Computed values

Sr2(CN2)I2 (C2/m) was studied in r2SCAN + SOC, where its valence-band spin-splitting energy equals 0.00 meV, its linear-in-k valence-band spin-splitting parameter equals 0.00 eV Å, its magnitude of the conduction-band spin splitting equals 0.00 meV and its conduction-band spin-splitting coefficient α equals 0.00 eV Å.